one Ta adatom at the A step of Ru(0001), the step with a square microfacet; transition-state theory on RPBE with PBEsol's prefactor (remark: the same calculation in r2SCAN+rVV10 missed its lab check on barriers); rate per path of descending the step by a hop (25 °C) 6.3e-07 s⁻¹; rate per path of descending the step by a hop (100 °C) 0.0033 s⁻¹; rate per path of descending the step by a hop (250 °C) 59 s⁻¹; rate per path of descending the step by a hop (400 °C) 13000 s⁻¹
amorphous InGaZnO4, O atom (bonded to 1 In, 1 Ga and 2 Zn; 2.66 Å from the defect) at interstitial H (charge -1; as H on metal; nearest metals Zn at 1.7 Å, In at 1.8 Å, Ga at 2.9 Å, Zn at 3.0 Å and In at 3.2 Å); LAK on r2SCAN geometries (remark: such values missed their lab check; a learned potential made the glass; usually not the lowest form at this charge; includes a lasting rearrangement of the glass); quadrupole coupling C_Q of ¹⁷O 3.18 MHz
AlIr (Pm-3m, No. 221), nitrogen displaced off-center from the aluminum lattice site; RPBE + defect scattering theory (remark: not checked against measurements); residual resistivity in the dilute limit 45.8 μΩ cm per at.%
the gas-phase reaction [Sn(NEt2)2]2 → 2 Sn(NEt2)2; PBE0-D3(BJ) (remark: not checked against measurements); dissociation enthalpy at 298 K 122.9 kJ/mol; reaction entropy at 298 K and 1 bar 231 J/(mol K)